AM05 predicts that Mo4Pd3Pt5 (space group C2) (remark: doubtful: it includes the strain energy of another functional's geometry) has a formation enthalpy of -0.31 eV/atom.
r2SCAN meta-GGA gives the (100) face of copper hafnium phosphide (CuHfP2) (space group P4/nmm, #129) (10.6 Å thin film) a mean NN distance of 2.445 Å, a z_max − z_min of the slab's atomic positions of 9.158 Å and a smallest interatomic separation of 2.310 Å.
LAK gives La2Pd3AgP4 (space group P-4m2) (remark: doubtful: it includes the strain energy of another functional's geometry) a formation enthalpy of -0.82 eV/atom.
MGGAC gives a (101)-oriented film of W2Mo intermetallic (approx. thickness: 12 Å, orientation: {310} (parent cubic basis)) a work function of 4.19 eV.